Calculated properties

[BEEF-vdW (VASP, free layers: 2, k points: 12, layers: 6, spin orbit: False)] O2 on a monolayer of Ru on Re(0001), with oxygen at 1/4 ML: dissociation barrier of O2 = 0.00 eV, O2 dissociative adsorption energy E_ads = -3.76 eV, work function prior to adsorption of O2 = 5.19 eV
[kinetic Monte Carlo on the mean of r2SCAN and BEEF-vdW] oxygen on Ru(0001) at +2% strain, after 30 L of O2 at 400 K: surface coverage of O atoms = 0.67 ML
[r2SCAN (VASP, relaxed, k points: 4, spin orbit: False)] Sb for Si in plane 4 (site 1, with 4 Si as neighbours) at a contact of amorphous Ni0.50Si0.50 on Si, sample 1: segregation energy with respect to a bulk site = -0.29 eV, Φ_Bn shift = -0.708 eV, excess volume introduced by the dopant = 7.07 Å^3
[HSE06 + SOC] Al for Si in plane 4 (site 1, with 4 Si as neighbours) at a contact of amorphous Ti0.50Si0.50 on Si, sample 14: segregation energy with respect to a bulk site = -0.92 eV, Φ_Bn shift = 0.618 eV
[r2SCAN (VASP, relaxed, cells: 2)] P for Si in plane 2 (site 4, with 1 Ti and 4 Si as neighbours) at a contact of amorphous Ti0.33Si0.67 on Si, sample 2: segregation energy with respect to a bulk site = -0.44 eV, Φ_Bn shift = -0.217 eV, excess volume introduced by the dopant = -2.42 Å^3
[HSE06 (VASP, on a learned potential's structure, mesh: 2, spin orbit: False)] As migration along Se-Si¹⁺-O with Se on the Si⁰ site at the Si(110)/SiO2 interface under -1.2% strain (model A, entry 27, Si-Si bond length 2.33 Å, Si-O-Si angle 143°): migration barrier height ΔE_m = 0.59 eV
[r2SCAN meta-GGA] Rh Σ11(113) GB + C_i (site 1) + H_i (site 2): excess volume V_ex = 0.692 Å, grain boundary specific resistivity = 0.511 fΩ m²
[a tunnelling model on HSE06 + SOC] wide sample 3 of the Si0.5Ge0.5/amorphous Ti0.50(Si,Ge)0.50 junction with Ge replaced by S at site 7 of atomic plane 1 (neighbour shell of 3 Ti, 2 Ge and 1 Si): common logarithm of the specific contact resistance ρ_c in Ω·cm² = -8.85
[HSE06 hybrid DFT] arsenic diffusing across Si³⁺–O–Ge bridge 6 (Ge on a Si³⁺ site, ∠Si–O–Si = 137°) in model B of the Si(001)/SiO2 interface: defect formation energy relative to the atom in c-Si = 4.18 eV, energy change ΔE of the diffusion jump = -0.530 eV
[r2SCAN meta-GGA] Σ11(332) molybdenum boundary with O on the compressed lattice site and C at both the expanded lattice site and interstitial position 3: segregation energy normalized by the number of defects = -0.8 eV, boundary energy γ = 0.3 J/m², excess volume V_ex = 1.49 Å, grain boundary specific resistivity = 1.663 fΩ m²
[LDA (CP2K, on a learned potential's structure, mesh ang: 28, transmission mesh ang: 130)] Σ17(530) molybdenum grain boundary with carbon replacing the host atom at the roomy site: grain boundary specific resistivity = 0.775 fΩ m²
[r2SCAN (VASP, on a learned potential's structure, mesh ang: 32)] Σ11(113) GB in Ir with substitutional P at the compressed site: segregation energy normalized by the number of defects = -1.48 eV